Crystal, Space group, System, Functional, Remark, Result
cyclo[C(CH₃)CH₂CH₂CHCH]* → MeCpH* + H* on Ir(100), -, MeCpH: 1-methylcyclopentadiene, rev-vdW-DF2, this method missed its lab check, activation barrier relative to the adsorbed reactant 0.09 eV
CuAu-ordered Ga₀.₅Al₀.₅As, No. 115, "substitutional Re on the Ga site, an ordered alloy", r2SCAN, -, QTAIM charge of the Re atom with the defect in the +2 charge state 0.58 e; QTAIM charge of the Re atom with the defect in the +1 charge state 0.51 e; QTAIM charge of the Re atom with the defect in the 0 charge state 0.42 e; QTAIM charge of the Re atom with the defect in the -1 charge state 0.33 e
V_O near the interface of orthorhombic HfO₂ with its (100) face on amorphous SiO₂, -, "3.0 Å into the orthorhombic HfO2 from interface 1, total charge 0, reaction: among the atoms of the O vacancy + H2, a step that breaks Hf-H and forms Hf-H and Hf-H", RPBE, "one path at one site in one model; the start was held apart, and is no minimum; not checked against measurements", reaction energy -0.44 eV
defect complex of an oxygen vacancy and an added hydrogen atom near the a-La₂O₃/a-SiO₂ heterointerface, -, 6.1 Å into the amorphous La2O3 from interface 1, r2SCAN, one site in one model; the passivant doesn't stay bonded at the defect; includes a wider rearrangement of the stack; its depth differs with its charge; the same calculation in HSE06 missed its lab check, Fermi level above the amorphous La₂O₃ VBM at which charge states +3 and +1 have equal formation energy 2.18 eV